{"compound": "amorphous indium gallium zinc oxide with an atomic ratio of In:Ga:Zn = 1:1:2", "system": "Zn atom (bonded to 4 O; 2.49 Å from the defect) at an O vacancy holding two H (charge 0; as two H on metals; the missing O was bonded to 1 In, 1 Ga and 2 Zn; nearest metals In at 2.1 Å, Zn at 2.1 Å, Zn at 2.1 Å, Ga at 2.5 Å and Zn at 3.4 Å)", "method": "LAK on r²SCAN geometries", "remark": "such values missed their lab check; a learned potential made the glass", "⁶⁷Zn quadrupole coupling constant (C_Q) [MHz]": -16.8}
{"compound": "nitrided SiO2 layer on (001)-oriented Si", "system": "O atom (bonded to 2 Si at 1.63 to 1.65 Å with an angle of 168°; 2.9 Å from the defect's centre; 1.3 Å into the amorphous SiO2 from the interface) at a regular Si-Si bond with added N (charge 0; spin moment 1 μB; 1.2 Å into the Si from the interface) in a stack", "method": "r²SCAN ΔSCF on HSE06 geometries", "remark": "atoms' shifts narrowly missed their lab check; one small model of the interface; the mean of any spin-split line", "defect-induced shift in the O 1s binding energy of the same atom [eV]": -0.23}
{"compound": "tin interstitial in amorphous Zr2Al2O7", "system": "energetically preferred site of each cell, arithmetic mean over cells", "method": "PBEsol on r²SCAN geometries", "remark": "not checked against measurements; a learned potential made the glass; charge or spin leaves the guest in some cells; a charge between them is left out, as it didn't stay on the guest", "charge-state transition level (+2/0) referenced to the VBM [eV]": 2.81}
{"compound": "β-Si3N4 (0001) slab with 6.0 surface OH and 6.0 surface NH per square nanometer", "system": "etch step (*N)2(*NH)SiF + HF(g) + NH3(g) → (*N)2SiF2···*NH2 + NH3(g) (HF adding across the Si-N back bond (to *NH), with NH3 as the proton's relay), 1.50 nm² slab cell", "method": "HSE06-D3(BJ)//r²SCAN+rVV10", "remark": "r2SCAN+rVV10 missed its lab check on barriers; a lower path may exist; the surface is metastable, as it has a lower form", "activation barrier relative to the adsorbed state [eV]": 1.69, "saddle-point energy relative to the separated reactants [eV]": 0.33, "reverse barrier from the adsorbed products [eV]": 0.86, "overall activation energy with desorption included, taken as the largest climb from any state to a later one [eV]": 1.70}
{"compound": "Se-doped monoclinic ZrO2 (P21/c) with Se on 3.12% of anion sites", "system": "no external stress, supercell composition Zr32O62Se2", "method": "DFT (LDA)", "remark": "not checked against measurements", "tr(ε∞)/3": 5.70}
{"compound": "an O vacancy with 2 Al in place of 2 Hf beside it near the interface of amorphous HfO2 on amorphous InGaZnO4", "system": "0.0 Å into the amorphous HfO2 from interface 1", "method": "HISS", "remark": "one site in one model; the defect moves or rebonds away from this site; includes a wider rearrangement of the stack; involves a charge at which the stack's own anions bond to each other; an unsure charge correction; the same calculation in HSE06 missed its lab check", "(+2/0) charge transition level above the VBM of amorphous InGaZnO4 [eV]": 1.61}
{"compound": "CH3 on Cl-precovered Mo(321) (7.2 Cl/nm²)", "system": "slab cell with a surface area of 1.11 nm²", "method": "r²SCAN+rVV10//rev-vdW-DF2", "remark": "the same calculation in rev-vdW-DF2 missed its lab check on clean surfaces", "energy of adsorption (negative = exothermic) [eV]": -2.34, "adsorption energy difference from the bare surface (positive if weaker) [eV]": 0.48}
{"compound": "low quartz (silica)", "system": "Mg–vacancy complex (MgSi–VO), total spin moment of 1 μB in the -1 charge state and 0 μB in the -2 charge state, with a metastable structure in the -2 charge state", "method": "HISS", "remark": "such values missed their lab check", "ΔE_rel at q = -1, initial geometry q = -2 [eV]": 1.78, "Huang-Rhys parameter for charge state -1, from the relaxed geometry of charge state -2": 46, "ħω_eff, charge state q = -1, along the -1/-2 configuration coordinate [meV]": 33, "ΔE_rel at q = -2, initial geometry q = -1 [eV]": 2.00, "Huang-Rhys parameter for charge state -2, from the relaxed geometry of charge state -1": 40, "ħω_eff, charge state q = -2, along the -1/-2 configuration coordinate [meV]": 44}